Calculated properties

According to HISS, Fe in an interstitial position (Fe_i) in alpha-Al2O3 (space group R-3c) (total spin moment of 1 μB in the -1 charge state and 2 μB in the -2 charge state) (remark: one charge is never the lowest (negative U); the spin is unsure; a lower electronic state was found; the carrier changes its orbital on the way; one vibration describes it poorly; such barriers missed their lab check, and real ones can be far lower) has a ΔE_b for electron capture, q = -1 (classical, from potential energy curves along the configuration coordinate) of 0.37 eV.